crystal  symmetry  functional  result
monoclinic Al8Mg3  C2/m, #12  r2SCAN  unscreened Drude ħω_p 9.11 eV; lowest of the three principal unscreened plasma energies 8.83 eV; first (lowest) plasmon energy 14.57 eV; −ε′/ε″ (633 nm) 1.3; α_s (opaque sample) 13 %; luminous transmittance T_lum for a 10 nm thin film 9 %
tetragonal BiAl2Au2  I4/mmm, #139  r2SCAN  unscreened Drude ħω_p 7.02 eV; lowest of the three principal unscreened plasma energies 5.79 eV; first (lowest) plasmon energy 11.37 eV; −ε′/ε″ (633 nm) 0.90; α_s (opaque sample) 25 %; luminous transmittance T_lum for a 10 nm thin film 18 %
monoclinic Al11CoLa  C2/m, #12  r2SCAN  unscreened Drude ħω_p 5.32 eV; lowest of the three principal unscreened plasma energies 4.26 eV; first (lowest) plasmon energy 15.14 eV; −ε′/ε″ (633 nm) 0.61; α_s (opaque sample) 25 %; luminous transmittance T_lum for a 10 nm thin film 13 %
tetragonal Rh3YAs  I4mm, #107  r2SCAN  unscreened Drude ħω_p 3.44 eV; first (lowest) plasmon energy 14.57 eV; −ε′/ε″ (633 nm) 0.07; α_s (opaque sample) 39 %; luminous transmittance T_lum for a 10 nm thin film 20 %; bandwidth of hyperbolic dispersion 0.00 eV
orthorhombic InPd2Si  Pmmn, #59  r2SCAN  unscreened Drude ħω_p 5.65 eV; lowest of the three principal unscreened plasma energies 4.73 eV; first (lowest) plasmon energy 10.86 eV; −ε′/ε″ (633 nm) 0.09; α_s (opaque sample) 37 %; luminous transmittance T_lum for a 10 nm thin film 26 %
cubic Zn2Ni6Sc3  Im-3m, #229  r2SCAN  unscreened Drude ħω_p 2.64 eV; first (lowest) plasmon energy 13.23 eV; −ε′/ε″ (633 nm) 0.36; α_s (opaque sample) 38 %; luminous transmittance T_lum for a 10 nm thin film 19 %; mean ε2 over 800–2500 nm (interband only, no Drude term) 41
orthorhombic ZnNb3C  Cmcm, #63  r2SCAN  unscreened Drude ħω_p 3.33 eV; lowest of the three principal unscreened plasma energies 2.41 eV; first (lowest) plasmon energy 19.42 eV; α_s (opaque sample) 45 %; luminous transmittance T_lum for a 10 nm thin film 20 %; bandwidth of hyperbolic dispersion 0.00 eV
cubic trieuropium tetrasulfide  I-43d, #220  r2SCAN  unscreened Drude ħω_p 1.05 eV; first (lowest) plasmon energy 16.48 eV; α_s (opaque sample) 78 %; luminous transmittance T_lum for a 10 nm thin film 89 %; mean ε2 over 800–2500 nm (interband only, no Drude term) 5.8
orthorhombic ordered Zr0.25Ti0.75  Cmcm, #63  r2SCAN  unscreened Drude ħω_p 3.54 eV; lowest of the three principal unscreened plasma energies 3.45 eV; first (lowest) plasmon energy 9.39 eV; α_s (opaque sample) 38 %; luminous transmittance T_lum for a 10 nm thin film 16 %; bandwidth of hyperbolic dispersion 0.00 eV
tetragonal In7Sr2Ge  P-4m2, #115  r2SCAN  unscreened Drude ħω_p 4.18 eV; lowest of the three principal unscreened plasma energies 1.54 eV; first (lowest) plasmon energy 11.04 eV; −ε′/ε″ (633 nm) 0.00; α_s (opaque sample) 37 %; luminous transmittance T_lum for a 10 nm thin film 17 %
tetragonal Sn3AuIr4La2  P-4m2, #115  r2SCAN  unscreened Drude ħω_p 3.20 eV; lowest of the three principal unscreened plasma energies 2.03 eV; first (lowest) plasmon energy 13.70 eV; −ε′/ε″ (633 nm) 0.09; α_s (opaque sample) 44 %; luminous transmittance T_lum for a 10 nm thin film 27 %
Rh2TiGa  Fm-3m  r2SCAN  unscreened Drude ħω_p 3.51 eV; first (lowest) plasmon energy 15.53 eV; α_s (opaque sample) 52 %; luminous transmittance T_lum for a 10 nm thin film 24 %; mean ε2 over 800–2500 nm (interband only, no Drude term) 20